Calculated properties

Calculations on one carbon atom introduced into the amorphous Ta50Si20N30 structure (in one cell, at the most stable site, with nearby atoms Ta 2.11, Ta 2.11, Ta 2.19, Ta 2.25, Ta 2.43, Ta 2.44 Å away) with r²SCAN (remark: a learned potential made the glass) yield a vibrational frequency of C in the fixed host (lowest of three modes) of 413 cm⁻¹, a vibrational frequency of C in the fixed host (middle of three modes) of 567 cm⁻¹ and a vibrational frequency of C in the fixed host (highest of three modes) of 728 cm⁻¹.